Crystal & System & Method & Remark & Result \\
\hline
amorphous SiO$_2$ surface bearing 1.4 free OH groups per square nanometer & etch step (*O)2Si(OH)2 + H2O(g) → (*O)Si(OH)3 + *OH (H2O breaking the Si-O back bond; once the site has reacted with 1 H2O), at the Si atom initially coordinated to four O atoms at 1.61, 1.63, 1.63 and 1.64 Å, breaking the 1.61 Å bond, 1.45 nm² supercell & r²SCAN+rVV10 & one patch of a glass that a learned potential made; one site of one small amorphous model; the surface is metastable, as it has a lower form & highest occupied orbital energy of the initial slab on the absolute vacuum scale -7.82 eV; E$_{LUMO}$ (slab, before reaction, vs. vacuum) -1.82 eV; shift in the cell's outward dipole moment in the adsorbed-product state, referenced to the surface before the step -0.20 e Å \\
β-Si$_3$N$_4$(0001) with surface group densities of 6.0 nm⁻² for NH$_2$ and 6.0 nm⁻² for NH & etch step (*N)2(*NH)Si(OH) + H2O(g) + NH3(g) → (*N)2Si(OH)2···*NH2 + NH3(g) (H2O adding across the Si-N back bond (to *NH), with NH3 as the proton's relay), lateral cell size: 1.50 nm² & r²SCAN+rVV10 & - & highest occupied orbital energy of the initial slab on the absolute vacuum scale -4.49 eV; E$_{LUMO}$ (slab, before reaction, vs. vacuum) -0.58 eV; top of the slab's occupied states relative to vacuum at the end of the step, with any evolved gas removed -4.39 eV; lowest unoccupied energy level of the slab relative to vacuum after the reaction step and removal of any gaseous product -0.60 eV \\
Si0.5Ge0.5(100)-(2×1), with one F on each dimer atom & etch step (*GeF)(*Si)2SiF + F2(g) → (*Si)2SiF2 + *GeF2 (F2 breaking the Si-Ge dimer bond), at the Si that starts bonded to F at 1.59, Si at 2.35, Si at 2.35 and Ge at 2.47 Å, whose 2.47 Å bond breaks, 1.22 nm² cell & r²SCAN+rVV10 & its k-points omit Γ, so the gap may be too wide; one random arrangement of the alloy & highest occupied orbital energy of the initial slab on the absolute vacuum scale -7.05 eV; E$_{LUMO}$ (slab, before reaction, vs. vacuum) -5.64 eV; top of the slab's occupied states relative to vacuum at the end of the step, with any evolved gas removed -7.05 eV; lowest unoccupied energy level of the slab relative to vacuum after the reaction step and removal of any gaseous product -5.57 eV \\
hydrogen-terminated silicon (110) with one Si-H bond per top-layer atom & etch step (*Si)(*SiH)2SiI + I2(g) → (*SiH)2SiI2 + *SiI (I2 breaking the Si-Si back bond), lateral cell size: 1.25 nm² & r²SCAN+rVV10 & its k-points omit Γ, so the gap may be too wide & highest occupied orbital energy of the initial slab on the absolute vacuum scale -5.46 eV; E$_{LUMO}$ (slab, before reaction, vs. vacuum) -3.39 eV \\
hydrogen-terminated germanium (111) with one Ge-H bond per top-layer atom & etch step (*Ge)GeH2(OH) + HF(g) + H2O(g) → *GeH + GeH2F(OH)(g) + H2O(g) (HF breaking the last Ge-Ge back bond, with H2O as the proton's relay), lateral cell size: 1.25 nm² & r²SCAN+rVV10 & its k-points omit Γ, so the gap may be too wide & highest occupied orbital energy of the initial slab on the absolute vacuum scale -4.89 eV; E$_{LUMO}$ (slab, before reaction, vs. vacuum) -3.41 eV; top of the slab's occupied states relative to vacuum at the end of the step, with any evolved gas removed -4.69 eV; lowest unoccupied energy level of the slab relative to vacuum after the reaction step and removal of any gaseous product -3.20 eV \\